r2SCAN run on AuCuHf2 (space group P4mm) finished: modulus of rigidity (G) = 60.4 GPa, tensile modulus = 159 GPa, Poisson ratio (ν) = 0.32, ρ = 14.2 g/cm3, bulk modulus −V(∂P/∂V) = 144 GPa, universal anisotropy index A^U = 0.46
r2SCAN+rVV10 run on IrCl4F6 (space group P21/c) finished: modulus of rigidity (G) = 5.4 GPa, tensile modulus = 14.3 GPa, Poisson ratio (ν) = 0.31, ρ = 3.73 g/cm3, bulk modulus −V(∂P/∂V) = 12.3 GPa, universal anisotropy index A^U = 2.0
r2SCAN run on MnSrOSe (space group P21/m) finished: modulus of rigidity (G) = 17.8 GPa, tensile modulus = 46.8 GPa, Poisson ratio (ν) = 0.32, ρ = 4.42 g/cm3, bulk modulus −V(∂P/∂V) = 40.9 GPa, universal anisotropy index A^U = 1.1
r2SCAN run on Ca2FeIr4Ge3 (space group P-4m2) finished: modulus of rigidity (G) = 54.8 GPa, tensile modulus = 147 GPa, Poisson ratio (ν) = 0.34, ρ = 10.5 g/cm3, bulk modulus −V(∂P/∂V) = 150 GPa, universal anisotropy index A^U = 0.14
r2SCAN+rVV10 run on Sn5Se6 (space group C2/m) finished: modulus of rigidity (G) = 21.7 GPa, tensile modulus = 56.2 GPa, Poisson ratio (ν) = 0.29, ρ = 5.96 g/cm3, bulk modulus −V(∂P/∂V) = 45.4 GPa, universal anisotropy index A^U = 1.7
r2SCAN run on Er3Si3O10F (space group P21/c) finished: modulus of rigidity (G) = 65.9 GPa, tensile modulus = 171 GPa, Poisson ratio (ν) = 0.30, ρ = 6.20 g/cm3, bulk modulus −V(∂P/∂V) = 139 GPa, universal anisotropy index A^U = 0.53
r2SCAN+U run on IrSnFeO6 (space group P-31c) finished: modulus of rigidity (G) = 79.2 GPa, tensile modulus = 208 GPa, Poisson ratio (ν) = 0.31, ρ = 7.73 g/cm3, bulk modulus −V(∂P/∂V) = 179 GPa, universal anisotropy index A^U = 0.34
r2SCAN run on Ga3Au4MgSr2 (space group P-4m2) finished: modulus of rigidity (G) = 19.3 GPa, tensile modulus = 53.1 GPa, Poisson ratio (ν) = 0.38, ρ = 9.08 g/cm3, bulk modulus −V(∂P/∂V) = 71.5 GPa, universal anisotropy index A^U = 0.75
r2SCAN run on YSc2Ga9 (space group P4/mmm) finished: modulus of rigidity (G) = 41.3 GPa, tensile modulus = 106 GPa, Poisson ratio (ν) = 0.28, ρ = 6.32 g/cm3, bulk modulus −V(∂P/∂V) = 79.0 GPa, universal anisotropy index A^U = 0.04
r2SCAN run on LaScO2S (space group P4mm) finished: modulus of rigidity (G) = 40.0 GPa, tensile modulus = 106 GPa, Poisson ratio (ν) = 0.32, ρ = 4.48 g/cm3, bulk modulus −V(∂P/∂V) = 95.8 GPa, universal anisotropy index A^U = 1.6
r2SCAN run on AlLaSi (space group I-4m2) finished: modulus of rigidity (G) = 58.4 GPa, tensile modulus = 141 GPa, Poisson ratio (ν) = 0.21, ρ = 4.66 g/cm3, bulk modulus −V(∂P/∂V) = 80.1 GPa, universal anisotropy index A^U = 0.32
r2SCAN run on InTa7O19 (space group P-6c2) finished: modulus of rigidity (G) = 46.8 GPa, tensile modulus = 131 GPa, Poisson ratio (ν) = 0.39, ρ = 8.43 g/cm3, bulk modulus −V(∂P/∂V) = 206 GPa, universal anisotropy index A^U = 3.7
r2SCAN run on GaAgLa (space group Imm2) finished: modulus of rigidity (G) = 29.0 GPa, tensile modulus = 75.9 GPa, Poisson ratio (ν) = 0.31, ρ = 7.43 g/cm3, bulk modulus −V(∂P/∂V) = 64.7 GPa, universal anisotropy index A^U = 0.65
r2SCAN run on CuGd2RbS4 (space group Cmcm) finished: modulus of rigidity (G) = 32.8 GPa, tensile modulus = 82.4 GPa, Poisson ratio (ν) = 0.25, ρ = 5.13 g/cm3, bulk modulus −V(∂P/∂V) = 55.9 GPa, universal anisotropy index A^U = 0.28
r2SCAN+U run on FeAg2SbO6 (space group P21/c) finished: modulus of rigidity (G) = 73.1 GPa, tensile modulus = 191 GPa, Poisson ratio (ν) = 0.30, ρ = 7.03 g/cm3, bulk modulus −V(∂P/∂V) = 161 GPa, universal anisotropy index A^U = 0.08
r2SCAN run on Sr6YGaB6O18 (space group R-3) finished: modulus of rigidity (G) = 48.4 GPa, tensile modulus = 123 GPa, Poisson ratio (ν) = 0.27, ρ = 4.40 g/cm3, bulk modulus −V(∂P/∂V) = 89.4 GPa, universal anisotropy index A^U = 0.25
r2SCAN run on Pd3Sr2Si5 (space group Ibam) finished: modulus of rigidity (G) = 50.2 GPa, tensile modulus = 130 GPa, Poisson ratio (ν) = 0.29, ρ = 5.77 g/cm3, bulk modulus −V(∂P/∂V) = 102 GPa, universal anisotropy index A^U = 0.33
r2SCAN run on La2Mn2Si2C (space group C2/m) finished: modulus of rigidity (G) = 52.5 GPa, tensile modulus = 128 GPa, Poisson ratio (ν) = 0.22, ρ = 5.69 g/cm3, bulk modulus −V(∂P/∂V) = 71.8 GPa, universal anisotropy index A^U = 1.3
r2SCAN run on NiAlIO6 (space group P42nm) finished: modulus of rigidity (G) = 111 GPa, tensile modulus = 282 GPa, Poisson ratio (ν) = 0.27, ρ = 5.67 g/cm3, bulk modulus −V(∂P/∂V) = 199 GPa, universal anisotropy index A^U = 0.82
r2SCAN run on Ca2SrBa4 (space group R-3m) finished: modulus of rigidity (G) = 7.1 GPa, tensile modulus = 17.5 GPa, Poisson ratio (ν) = 0.23, ρ = 3.04 g/cm3, bulk modulus −V(∂P/∂V) = 10.8 GPa, universal anisotropy index A^U = 2.1
r2SCAN run on HoSe2 (space group P4/nmm) finished: modulus of rigidity (G) = 40.0 GPa, tensile modulus = 104 GPa, Poisson ratio (ν) = 0.30, ρ = 7.94 g/cm3, bulk modulus −V(∂P/∂V) = 84.9 GPa, universal anisotropy index A^U = 0.27
r2SCAN run on In2MgLa2 (space group C2/m) finished: modulus of rigidity (G) = 27.3 GPa, tensile modulus = 68.9 GPa, Poisson ratio (ν) = 0.26, ρ = 5.82 g/cm3, bulk modulus −V(∂P/∂V) = 47.8 GPa, universal anisotropy index A^U = 0.54
r2SCAN run on IrCo (space group P-6m2) finished: modulus of rigidity (G) = 147 GPa, tensile modulus = 376 GPa, Poisson ratio (ν) = 0.28, ρ = 16.2 g/cm3, bulk modulus −V(∂P/∂V) = 287 GPa, universal anisotropy index A^U = 0.18
r2SCAN+rVV10 run on ordered Bi2Se0.5S2.5 (space group C2/m) finished: modulus of rigidity (G) = 19.6 GPa, tensile modulus = 49.0 GPa, Poisson ratio (ν) = 0.25, ρ = 6.36 g/cm3, bulk modulus −V(∂P/∂V) = 26.4 GPa, universal anisotropy index A^U = 2.9